formula & case & functional & remark & ⁷¹Ga quadrupolar coupling constant C_Q [MHz] & electric field gradient asymmetry parameter \\
\hline
amorphous InGaZnO4 & Ga atom (bonded to 4 O; 3.51 Å from the defect) at an O vacancy (charge +2; the missing O was bonded to 1 Ga and 2 Zn; nearest metals Zn at 2.6 Å, Zn at 2.8 Å, Zn at 2.9 Å, Ga at 2.9 Å and Ga at 3.5 Å) & DFT-r2SCAN & such values missed their lab check; a learned potential made the glass; the sign means little, as η is near 1 & -22.3 & 0.94 \\